First-principles data

DFT-PBEsol predicts that a 2D sheet of ordered InSe₀.₇₅S₀.₂₅ (remark: doubtful) has an ionization potential of 6.06 eV.

DFT (LDA) gives a 2D sheet of WTeSe (in-plane εxx = εyy = +2.25%) an ionization potential of 5.16 eV.

DFT (r2SCAN) predicts that a sheet of P2Te2S has an ionization potential of 4.62 eV.

RPBE predicts that a 2D sheet of BN has an ionization potential of 5.73 eV.

hybrid DFT (HSE06) predicts that a 2D sheet of MoS₂ (uniaxial strain of -2% parallel to the shortest primitive vector) has an ionization potential of 6.30 eV.

HSE06@PBE gives a 2D sheet of SnSO₄ (in-plane εxx = εyy = -0.5%) an ionization potential of 8.75 eV.

vdW-DF-cx predicts that a sheet of CaSn3O4 (remark: doubtful) has an ionization potential of 4.95 eV.

WC gives a 2D sheet of ordered W₀.₂₅Mo₀.₇₅S₀.₂₅Se₁.₇₅ (in-plane εxx = εyy = -2%) (remark: doubtful) an ionization potential of 5.36 eV.

DFT-PBEsol gives a sheet of GeS an ionization potential of 5.14 eV.

hybrid DFT (HSE06) gives a 2D sheet of ZrSeTe (remark: doubtful) an ionization potential of 5.97 eV.

PBE+D3 gives a 2D sheet of Mg₂SnSe₆O (remark: doubtful) an ionization potential of 6.09 eV.

DFT-PBE gives a 2D sheet of InGa₅Te₅Se (in-plane εxx = εyy = +2.25%) (remark: doubtful) an ionization potential of 5.37 eV.

HSEsol gives a 2D sheet of BiSbSeTe₂ (in-plane εxx = εyy = +1%) (remark: doubtful) an ionization potential of 5.81 eV.

SCAN predicts that a 2D sheet of Bi₂S₃ has an ionization potential of 6.15 eV.

HSE03 gives a 2D sheet of ordered W₀.₅Mo₀.₅Se₂ (in-plane εxx = εyy = +4%) an ionization potential of 5.62 eV.

DFT-PBE gives a 2D sheet of GeBi₂Te₄ (in-plane εxx = εyy = +1%) (remark: doubtful) an ionization potential of 5.32 eV.

HSE06@PBE predicts that a sheet of GeSe (+1.5% biaxial strain in its plane) has an ionization potential of 4.64 eV.

HSE06@PBE gives a sheet of W3S4Se2 (+2.4% biaxial strain in its plane) (remark: doubtful) an ionization potential of 5.32 eV.

revPBE predicts that a 2D sheet of CoBr₂ has an ionization potential of 5.68 eV.

DFT-PBEsol predicts that a 2D sheet of ordered In₀.₅Ga₀.₅S (remark: doubtful) has an ionization potential of 6.55 eV.

DFT (r2SCAN) predicts that a 2D sheet of ordered W₀.₂₅Mo₀.₇₅O₃ (in-plane εxx = εyy = -2%) (remark: doubtful) has an ionization potential of 8.88 eV.

r²SCAN+rVV10 predicts that a 2D sheet of Sn₃S₂Se₄ (remark: doubtful) has an ionization potential of 6.27 eV.

DFT-PBEsol predicts that a 2D sheet of InS (in-plane uniaxial ε = +3.2%, ⊥ shortest lattice translation) has an ionization potential of 6.30 eV.

DFT-PBEsol gives a sheet of TlGaTe2 (+1.5% uniaxial strain in its plane, at right angles to a shortest lattice vector) (remark: doubtful) an ionization potential of 4.75 eV.